Calculated properties

DFT (PBEsol) predicts that the Hf3NiGe2(0 0 1) surface [Pnma] (10.2 Å thick) has a density of states within about 0.2 eV of the Fermi level of 0.681 states/eV per atom. r2SCAN meta-GGA gives Cr2FeAl [F-43m] (remark: doubtful) a density of states within about 0.4 eV of the Fermi level of 0.629 states/eV per atom, a spin polarisation near the Fermi level of -93.75 % and a largest spin moment on one atom of 2.887 μB. DFT (PBEsol) gives a Tl-for-Sn substitution (TlSn) in SnGeSeTe [Cc] (sublattice concentration 1/8) a lattice constant a of 8.599 Å, a lattice constant b of 8.442 Å, a lattice constant c of 7.373 Å, a mean distance from the doped site to its 6 nearest neighbours of 3.122 Å and a change in volume per atom of 0.007 %. HISS gives BiSb3Te6 [Imm2] a density of states within about 0.2 eV of the Fermi level of 0.552 states/eV per atom. DFT-LDA predicts that a (11-20)-oriented slab of YbHg2 (≈10 Å thick, Hg → Au substitution at the outermost Hg sites) (remark: doubtful) has a density of states within about 0.2 eV of the Fermi level of 0.429 states/eV per atom. PET-OMat-S (machine-learned potential) predicts that SrNiCu2 [R3m] has a volume of 19.4 Å³ per atom. HSE06 hybrid DFT predicts that a Te-for-Sc substitution (TeSc) in wolframite-type scandium tantalate (sublattice concentration 1/8) has a theoretical widest gap near the Fermi level of 2.440 eV, a theoretical gap between filled and empty levels of 1.760 eV, a net spin moment of the cell of 1 μB and a largest spin moment on one atom of 0.263 μB. DFT (PBEsol) gives the SrAuAs(1 0 0) surface [I41md] (8.8 Å thick) a density of states within about 0.2 eV of the Fermi level of 0.338 states/eV per atom. HSE06 hybrid DFT gives the HfZrBi(1 0 0) surface [I4mm] (11.2 Å thick) a density of states within about 0.2 eV of the Fermi level of 0.649 states/eV per atom. DFT (PBEsol) gives the TaNb6Mo2(0 0 1) surface [C2/m] (9.2 Å thick) a surface energy of 2.69 J/m². r2SCAN meta-GGA predicts that a neutral interstitial N atom (N_i) in Ba3SrAu4 [Im-3m] (relative to the pure elements, supercell of 32 atoms) has a formation energy of 0.19 eV. r2SCAN meta-GGA predicts that Sr substituting for La (next to 8 La, 2 Ru and 2 Sn) in La4RuSn [C2/c] (1 in 16) (remark: doubtful: the cells may differ in a second way, such as a distortion that only some of them made, so their differences needn't come from the stated change) has a substitution energy of 0.33 eV. DD-r²SCANH gives Cd substituting for In (site 2 of 2) in TlInBr3 [R3] (1 in 6) (remark: doubtful) a net spin moment of the cell of 0.500 μB and a largest spin moment on one atom of 0.192 μB. CAM-B3LYP predicts that an Ag-for-Ge substitution (AgGe) in K2MnGeF6 [R-3] (sublattice concentration 1/4) has a net spin moment of the cell of 19 μB and a largest spin moment on one atom of 4.365 μB. OFR2 gives CaInGe [P63/mmc] a density of states within about 0.4 eV of the Fermi level of 0.207 states/eV per atom. r2SCAN meta-GGA predicts that the (001) surface of ScTi3 [Cmcm] (9.3 Å film) has a surface energy of 1.80 J/m². PBEsol+DMFT gives a neutral interstitial O atom (O_i) in GdNi2 [Fd-3m] (supercell of 24 atoms) a largest lasting moment of a d shell in the paramagnet of 0.059 μB and a largest instantaneous moment of a d shell of 1.047 μB. SevenNet-l3i5+D3(BJ) (machine-learned potential) gives a neutral Y vacancy defect (VY) in Y3CoAlS7 [P63] (relative to the pure elements, supercell of 24 atoms) a formation energy of 6.67 eV. r2SCAN meta-GGA predicts that a neutral Br vacancy defect (VBr) (next to 4 Na) in Rb2Na3Br5 [C2/m] (supercell of 30 atoms) has a mean outward shift of the defect site's first shell of neighbours of -0.045 Å and a largest shift of a host atom of 0.209 Å. PET-OMAD-S (machine-learned potential) predicts that Sc4RuCu2Ga [R-3m] has an elastic constant C44 of 37.82 GPa, a Poisson's ratio (Hill average) of 0.322, a longitudinal speed of sound in a polycrystal of 5.079 km/s, a transverse speed of sound in a polycrystal of 2.604 km/s and an elastic Debye temperature of 339.1 K. DFT (PBEsol) predicts that a Sc-for-Zr substitution (ScZr) in Hf3Zr2Ge3 [P63/mcm] (sublattice concentration 1/8) has a density of states within about 0.4 eV of the Fermi level of 0.510 states/eV per atom. PBEsol+DMFT gives Ti2V5W5 [P3m1] a largest lasting moment of a d shell in the paramagnet of 0.510 μB and a largest instantaneous moment of a d shell of 1.937 μB. PET-OMat-S (machine-learned potential) gives the MnPdAl2(1 1 0) surface [P4/mmm] (8.0 Å thick) a surface energy of 1.52 J/m². HSE06 hybrid DFT gives the BaPd5Ga2(0 1 0) surface [Immm] (10.6 Å thick) (remark: doubtful) a density of states within about 0.2 eV of the Fermi level of 0.273 states/eV per atom.